DFT results

At the r2SCAN+rVV10 level, the etch step *Zr + *NH2 + HBr(g) → *Zr-Br + NH3(g) (HBr turning NH2 into NH3; once the site has reacted with 2 HBr) on adsorbate-free ZrN(100) (1.36 nm² supercell) (remark: other bonds change too) shows a zero-point contribution to the reaction energy with reactants and products both at infinite separation of 0.08 eV.
According to r2SCAN-D4//ωB97X-D3(BJ), the vapor-phase ligand metathesis of RhF6 with SiCl4 giving RhClF5 and SiCl3F (remark: not checked against measurements) has a transition-state enthalpy at 298 K relative to the separated reactants, quartet path, step 2 of 2 of 17.8 kJ/mol.
At the B2GP-PLYP-D3(BJ)//ωB97X-D3(BJ) level, the gas-phase ion-pair formation e⁻ + NiCl2(tmeda) → NiCl(tmeda)⁺ + Cl⁻ + e⁻ (tmeda: tetramethylethylenediamine) (remark: not checked against measurements) shows a thermochemical onset at 0 K of 6.16 eV.
At the HSE06 on r2SCAN geometries level, an In atom (neighbours O at 2.05, 2.13, 2.15, 2.28 and 2.29 Å; H at 1.92 Å; nearest metal In at 3.19 Å; 1.92 Å from the defect) at interstitial H (charge -1; as H on metal; nearest metals In at 1.9 Å, In at 2.1 Å, Ga at 2.3 Å, Ga at 2.6 Å and In at 2.8 Å) in amorphous In-Ga-Zn oxide (In:Ga:Zn = 10:1:1) (remark: such values missed their lab check, which had only other elements; a learned potential made the glass; usually not the lowest form at this charge) shows a nuclear quadrupole interaction constant C_Q(¹¹⁵In) of -151 MHz and a quadrupolar asymmetry of 0.71.
According to HSE, Re_Al in alpha-Al2O3 [R-3c] (spin-polarized, total moment 1 μB at charge state +3 and 2 μB at charge state +2) (remark: such energies were too low in their lab check) has a vertical photoluminescence energy for electron capture at charge +3 of 5.80 eV, a vertical excitation energy from the defect level to the CBM, initial charge state +2 of 8.07 eV and a vertical photoionization energy for hole emission from charge state +3 of 2.31 eV.
According to DD-r2SCAN, V_Ti in anatase TiO2 [I41/amd] (spin state with total moment 1 μB for defect charge -1 and 0 μB for defect charge -2, metastable form of the defect at charge -2) (remark: one charge is never the lowest (negative U); such barriers missed their lab check, and real ones can be far lower) has an electron capture barrier Eb (classical, CCD, initial charge state q = -1) of 0.00 eV and a Marcus barrier for electron capture in charge state -1 of 0.00 eV.
At the LAK ΔSCF on r2SCAN geometries level, a Zn atom (with a share of the trapped electrons; neighbours O at 1.97, 2.19 and 2.20 Å; nearest metal Zn at 2.45 Å; 2.84 Å from the defect) at interstitial H (charge -1; as a hydroxyl; nearest metals Zn at 2.5 Å, Zn at 2.6 Å, Zn at 2.7 Å, Zn at 2.7 Å and Zn at 2.8 Å) in amorphous InZnO_x (In/Zn = 1/3) (remark: not checked against measurements; a learned potential made the glass; it may ionize in a larger cell; metals trap two of the electrons, and in HSE06 such forms are almost never as stable as charge +1; includes a lasting rearrangement of the glass; without the cell's charged background, about 0.2 eV higher per unit of positive charge) shows a zinc 2p core-level binding energy minus its mean value in the film without defects of 0.38 eV.
According to harmonic transition-state theory on optB88-vdW//rev-vdW-DF2, the reaction W(CO)3* → W(CO)2* + CO* on W(110) (remark: the same calculation in rev-vdW-DF2 missed its lab check on barriers; only an estimate, as no saddle converged) has a log10 k_fwd (s⁻¹) at 200 °C of 7.6, a log10 k_fwd (s⁻¹) at 300 °C of 8.6, a log10 k_fwd (s⁻¹) at 400 °C of 9.3 and a log10(k_rev/s⁻¹) at 300 °C, per site at unit coverages of 7.1.